Task: estimate the r2SCAN + spin-orbit coupling result for Ac2 O4 (space group C2/m, no. 12).
Answer: VB spin splitting 0.00 meV, VB spin-splitting coefficient α 0.00 eV Å, spin-splitting energy ΔE (CB) 0.00 meV and SOC-induced spin-splitting parameter α (conduction band) 0.00 eV Å

Q: What does r2SCAN+rVV10 give for Ba₄HfP₄ (barium hafnium phosphide) (space group P-43n, no. 218)?
A: The pressure derivative of the band gap is -33.2 meV/GPa, the theoretical hydrostatic deformation potential of the gap (dE_g/dlnV) is 1.49 eV, the theoretical dE_g^dir/d ln V is 1.49 eV and the bulk modulus is 44.8 GPa.

Q: What does r²SCAN give for MgNi₄Bi intermetallic (space group F-43m, no. 216)?
A: The average net Bader charge per Mg atom is 1.62 e, the average net Bader charge per Ni atom is -0.42 e and the average net Bader charge per Bi atom is 0.07 e.

Q: What does r²SCAN give for MnFe2NiN (space group P4/mmm)?
A: The electronic density of states at the Fermi level N(E_F) is 0.59 per eV per atom.

Task: estimate the r2SCAN+U result for MnCrWO6 (space group P-1).
Answer: AFM–PM transition temperature T_N 96 K, molecular-field ordering temperature 188 K and paramagnetic Curie–Weiss temperature 75 K

Q: What does r²SCAN give for BaCaAu₂P₂ (barium calcium gold phosphide) (space group P-3m1, no. 164)?
A: The minimum gold–phosphorus bond distance d_min is 2.51 Å, the minimum calcium–gold bond distance d_min is 3.13 Å and the minimum barium–phosphorus bond distance d_min is 3.39 Å.

Task: estimate the r2SCAN+rVV10 result for C₂₆H₂₂Br₂N₂O₄ (space group P-1, no. 2).
Answer: E_hull 229 meV/atom, cohesive energy per atom 5.09 eV atom⁻¹ and ρ_calc 1.75 g/cm^3

Q: What does r²SCAN give for Ba₃La₂MoO₉ (barium lanthanum molybdenum oxide) (space group P-3m1, no. 164)?
A: The pressure derivative of the band gap is -26.1 meV/GPa, the theoretical hydrostatic deformation potential of the gap (dE_g/dlnV) is 2.96 eV, the theoretical dE_g^dir/d ln V is 2.53 eV and the bulk modulus is 113 GPa.

Q: What does r2SCAN+rVV10 give for Sr3Sc2Bi4 (space group C2/m)?
A: The hole mass along the b-axis is 0.88 m_0, the effective hole mass m_h along the reciprocal axis a* is 1.5 m_0 and the hole effective mass along c is 2.6 m_0.

Q: What does r²SCAN give for La₂Pd₃InGe₄ (lanthanum palladium indium germanide) (space group P-4m2, no. 115)?
A: The volume per atom is 20.4 Å³ per atom.

Q: What does r²SCAN give for ordered CaGa₁.₅Al₀.₅ (space group Fmmm, no. 69)?
A: The imaginary dielectric function ε_2 (interband only) at 0.5 eV is 16, the imaginary dielectric function ε_2 (interband only) at 0.75 eV is 13, the imaginary dielectric function ε_2 (interband only) at 1 eV is 9.6, the imaginary dielectric function ε_2 (interband only) at 1.25 eV is 5.4, the imaginary dielectric function ε_2 (interband only) at 1.5 eV is 12 and the imaginary dielectric function ε_2 (interband only) at 2 eV is 24.

Q: What does r2SCAN + spin-orbit coupling give for As1 K3 S3 (space group P2₁3, no. 198)?
A: The r²SCAN bandgap including SOC is 2.96 eV.